Computed values

Task: estimate the vdW-DF result for InNbO4 (P21/c) (remark: doubtful: it includes the strain energy of another functional's geometry).
Answer: heat of formation -2.26 eV/atom

Task: estimate the DFT-r2SCAN result for GaAl5P6 (Pm) (remark: doubtful: it includes the strain energy of another functional's geometry).
Answer: heat of formation -0.71 eV/atom

Q: What does DFT (LDA) give for AgAlTe2 (R-3m) (remark: doubtful: it includes the strain energy of another functional's geometry)?
A: The heat of formation is -0.17 eV/atom.

Task: estimate the PW91 result for GaAlNP (P3m1).
Answer: heat of formation -0.49 eV/atom

Q: What does DFT-PBEsol give for CaCu2Ge2 (I4/mmm)?
A: The heat of formation is -0.41 eV/atom.

Q: What does PBE+D3(BJ) give for K2ZnH2Br2 (P4/mmm)?
A: The heat of formation is -0.83 eV/atom.

Q: What does DFT (LDA) give for Na2BaSi4 (Ima2) (remark: doubtful: it includes the strain energy of another functional's geometry)?
A: The heat of formation is -0.17 eV/atom.

Q: What does DFT-PBE give for TbY3Co4Si4 (P4mm)?
A: The heat of formation is -0.76 eV/atom.

Task: estimate the PET-MAD-S 1.6 (machine-learned potential) result for Sn3Ge3Si2 (P3m1).
Answer: heat of formation 0.09 eV/atom

Q: What does PET-OMat-S (machine-learned potential) give for KPd2As2 (P4/mmm)?
A: The heat of formation is -0.40 eV/atom.

Task: estimate the revPBE result for Co3PtGeSi3 (Pm).
Answer: heat of formation -0.42 eV/atom

Task: estimate the DFT-PBEsol result for GeHf5N8 (Pm) (remark: doubtful: it includes the strain energy of another functional's geometry).
Answer: heat of formation -1.27 eV/atom

Q: What does DFT-r2SCAN give for perovskite SrSnO3 (Pnma)?
A: The heat of formation is -2.52 eV/atom.

Task: estimate the DFT-PBE result for Pb2HfTiO6 (Amm2) (remark: doubtful: it includes the strain energy of another functional's geometry).
Answer: heat of formation -2.38 eV/atom

Q: What does revPBE give for BaSrZr2O6 (Cmmm) (remark: doubtful: it includes the strain energy of another functional's geometry)?
A: The heat of formation is -3.11 eV/atom.

Q: What does optB88-vdW give for SnNbS2Se2 (P3m1)?
A: The heat of formation is -0.54 eV/atom.

Task: estimate the DFT-PBE result for CdAs (P6_3/mmc).
Answer: heat of formation 0.16 eV/atom

Q: What does DFT (LDA) give for GeBiSb3Te7 (P3m1)?
A: The heat of formation is -0.14 eV/atom.

Task: estimate the DFT-r2SCAN result for Pb3ZrTi2O9 (Cmmm) (remark: doubtful: it includes the strain energy of another functional's geometry).
Answer: heat of formation -2.63 eV/atom

Task: estimate the DFT-PBE result for WC-type MoN.
Answer: heat of formation -0.30 eV/atom
Experiment gives MoN (phase not stated) a formation enthalpy of -70 kJ/mol.

Task: estimate the LAK result for In4GeO8 (C2/m) (remark: doubtful: it includes the strain energy of another functional's geometry).
Answer: heat of formation -1.87 eV/atom

Q: What does PBEsol+D3(BJ) give for Bi2Sb2Se3Te3 (Cm) (remark: doubtful: it includes the strain energy of another functional's geometry)?
A: The heat of formation is -0.15 eV/atom.

Q: What does PET-OMAD-S (machine-learned potential) give for ScInN2 (C2/m)?
A: The heat of formation is -0.91 eV/atom.

Q: What does DFT-PBE give for SbAlNP (R3m)?
A: The heat of formation is -0.02 eV/atom.